Computed values

r2SCAN gives an O atom (bonded to 1 In, 1 Ga and 1 Zn; 3.05 Å from the defect) at interstitial H (charge -1; as H on metal; nearest metals Ga at 1.5 Å, Ga at 3.2 Å and In at 4.0 Å) in low-density a-InGaZnO4 model with ρ = 4.75 g·cm⁻³ (remark: such values missed their lab check; a learned potential made the glass; usually not the lowest form at this charge) a quadrupole coupling C_Q of ¹⁷O of 5.88 MHz and a field-gradient asymmetry η of 0.28.